Calculated properties

We ran r2SCAN+rVV10 on orthorhombic SiSe2(100)/monoclinic Ta2O5(100) and found that its work of separation is 0.273 J/m², its shortest distance across is 2.98 Å and its interface dipole is -0.632 eV. When cubic Mo3Ge(100)/cubic Mo3Si(100) is calculated with r2SCAN+rVV10, the work of separation is 6.23 J/m², the shortest distance across is 2.42 Å and the contact potential is -0.645 eV. When P-4m2 InGaP2(001) [zincblende (100)] on Fm-3m MgS(100) is calculated with r2SCAN+rVV10, the work of separation is 0.423 J/m², the shortest distance across is 2.45 Å and the interface dipole is 1.20 eV. We ran r2SCAN+rVV10 on Fm-3m Cu(100) on R-3m Ba3Nb2O8(01-12), fit 3 (remark: this method failed a lab check: work of separation) and found that its work of separation is 0.723 J/m².